First-principles data

Crystal  Space group  System  Theory  Result  lab value
tetragonal Ge2O6Ti  P42/mnm, No. 136  temperature: 300  r2SCAN+U+rVV10  r²SCAN+U Boltzmann transport lattice thermal conductivity κ_lat along [001] at 300 K 24.85 W m-1 K-1; increase in lattice thermal conductivity on full isotopic purification at 300 K (dispersion-corrected r2SCAN+U) 3.14 %  -
hexagonal silver iodide  P63mc, No. 186  -  at 0 K, r2SCAN+rVV10  largest clamped electro-optic coefficient 0.62 pm/V; largest product of refractive index cubed and clamped Pockels coefficient 6.9 pm/V; clamped n³r/ε in the optimal direction (ε parallel to the applied field) 1.19 pm/V  -
BaMgO2  P3121  -  r2SCAN0  formation enthalpy -2.83 eV/atom  -
double perovskite calcium orthotellurate  -  -  r²SCAN  r2SCAN phonon thermal conductivity κph in the direction of best heat conduction at 300 K 3.43 W m-1 K-1  -
(211)-oriented tetragonal HgNa2O2 surface  I4/mmm, No. 139  -  r2SCAN+rVV10  γ_surf 0.55 J/m^2  -
RuGa2  Fddd  temperature: 110  Boltzmann equation in r2SCAN  average κL at 110 K (BTE, r2SCAN) 22.68 W m-1 K-1; smallest principal value of the lattice thermal conductivity tensor at 110 K from the Boltzmann transport equation with r²SCAN 18.77 W m-1 K-1; anisotropy factor κ_lat(max)/κ_lat(min) at T = 110 K from the BTE with the r2SCAN meta-GGA 1.62; average frequency-normalised phonon linewidth at 110 K (Boltzmann transport, r2SCAN) 0.36 %; proportion of κL due to wave-like phonon tunnelling at 110 K (Boltzmann equation, r2SCAN) 0.63 %  -
ilmenite silver antimonate  R-3, No. 148  -  the study of doping limits (r2SCAN, against HSE06's band edges)  VBM-referenced Fermi energy at the hole-doping limit 0.76 eV; depth of the n-type pinning level below the bottom of the conduction band -0.42 eV  -
V4Si2C  Pbam  -  r²SCAN  D_calc 5.28 g/cm^3; signed distance to the hull of all other phases (positive above) 97 meV atom⁻¹; energy of cohesion 5.67 eV/atom; density of states at the Fermi level 0.57 per eV per atom  -
tetragonal AlGaP2  P-4m2, No. 115  -  r2SCAN+rVV10  cell volume per atom 20.3 Å3/atom  -
zinc-blende ZnS  F-43m  -  r2SCAN+rVV10  B0 81 GPa  bulk modulus 77.1 GPa (sphalerite, 298 K, adiabatic)
orthorhombic LuPPd  Pnma, No. 62  -  r2SCAN+rVV10  formation enthalpy -1.37 eV/atom  -
BaLa2O4  Fd-3m  (311) surface  r²SCAN  γ_surf 0.83 J/m^2  -